Calculated properties

Task: estimate the r²SCAN+rVV10 result for a shorted capacitor of wurtzite Al0.67Sc0.33N (0001) on Pt(111) and under Hf-ended HfN(111) (8 cation planes thick, ordered alloy with zigzag chains of the rarer cation, fcc Pt and rock-salt HfN strained to fit the film, abrupt single-domain model, polarized toward the top interface, at the interface that the polarization points away from) (remark: not checked against measurements).
Answer: number of contacts per unit area between film Al and electrode Pt atoms 21.7 per nm², shortest contact distance between film Al and electrode Pt atoms 3.00 angstrom and mean interfacial bond length between film Al and electrode Pt 3.03 angstrom